We ran HSE06+SOC on B for Si in plane 1 (site 3, with 4 Ti and 2 Si as neighbours) at a contact of amorphous Ti0.50Si0.50 on Si, sample 7 and found that its segregation energy E_seg from the bulk is -0.45 eV and its change in electron Schottky barrier height is 0.120 eV. When Sn_i in the a-Ti0.50Si0.50 layer of a contact to Si (site 2, coordination 3 Ti + 6 Si, wide sample #7) is calculated with HSE06+SOC, the segregation energy E_seg from the bulk is 0.24 eV and the change in electron Schottky barrier height is 0.029 eV. When gallium replacing silicon at site 1 (surrounded by 2 Ge and 2 Si) in atomic layer 3 of sample 3 of an amorphous Ti0.50(Si,Ge)0.50 contact on Si0.5Ge0.5 is calculated with r²SCAN (VASP, relaxed, cells: 2), the segregation energy E_seg from the bulk is -0.45 eV, the change in electron Schottky barrier height is 0.238 eV and the volume change on adding the dopant is -3.66 Å3. We ran r²SCAN (VASP, unrelaxed) on Se_Si in the film at the a-Ti0.50Si0.50/Si interface (wide sample 3, site 6, coordination: 7 Ti, 2 Si) and found that its segregation energy E_seg from the bulk is -1.32 eV and its change in electron Schottky barrier height is -0.005 eV. When P substituting for Si in plane 3 (site 4, 4 Si neighbors) at the a-Ti0.50Si0.50/Si interface, wide sample 5 is calculated with HSE06+SOC, the segregation energy E_seg from the bulk is -0.57 eV and the change in electron Schottky barrier height is -0.362 eV. We ran HSE06+SOC on the Ga-doped a-Ti0.50Si0.50/Si contact (sample 1, dopant on Si site 5 in the film, coordination 5 Ti + 3 Si) and found that its segregation energy E_seg from the bulk is -1.00 eV and its change in electron Schottky barrier height is -0.045 eV. We ran r²SCAN (our DFT code, on VASP's structure, spin orbit: False) on Sn for Si in plane 5 (site 1, with 3 Ge and 1 Si as neighbours) at a contact of amorphous Ti0.50(Si,Ge)0.50 on Si0.5Ge0.5, sample 13 and found that its segregation energy E_seg from the bulk is 0.03 eV and its change in electron Schottky barrier height is -0.009 eV. When C_Ge in the film at the a-Ti0.50(Si,Ge)0.50/Si0.5Ge0.5 interface (sample 17, site 1, neighbors: 3 Ge, 1 Si) is calculated with r²SCAN (VASP, relaxed, k points: 4), the segregation energy E_seg from the bulk is 0.34 eV, the change in electron Schottky barrier height is -0.05 eV and the volume change on adding the dopant is -19.7 Å3. When P for Si in the film (site 2, with 1 Ti, 2 Ge and 2 Si as neighbours) at a contact of amorphous Ti0.50(Si,Ge)0.50 on Si0.5Ge0.5, sample 15 is calculated with r²SCAN (VASP, unrelaxed, k points: 4), the segregation energy E_seg from the bulk is -0.59 eV and the change in electron Schottky barrier height is -0.205 eV. When substitutional Sb on Si site 3 of plane 4, with 4 Si nearest neighbors, in sample 7 of an amorphous Ti0.50Si0.50 contact to Si is calculated with r²SCAN (VASP, relaxed), the segregation energy E_seg from the bulk is -0.41 eV, the change in electron Schottky barrier height is -0.541 eV and the volume change on adding the dopant is 7.34 Å3. We ran r²SCAN (our DFT code, on VASP's structure) on B for Si in plane 2 (site 2, with 4 Si as neighbours) at a contact of amorphous Ni0.50Si0.50 on Si, sample 3 and found that its segregation energy E_seg from the bulk is -0.12 eV and its change in electron Schottky barrier height is 0.302 eV. When the As-doped a-Ti0.50Si0.50/Si contact (sample 6, dopant on Si site 1 in the film, coordination 2 Ti + 4 Si) is calculated with r²SCAN (our DFT code, on VASP's structure), the segregation energy E_seg from the bulk is -0.51 eV and the change in electron Schottky barrier height is -0.128 eV.